When TaWNb2S8 (P3m1) is calculated with HSE06+D3(BJ), the atomic volume is 17.9 Å^3/atom.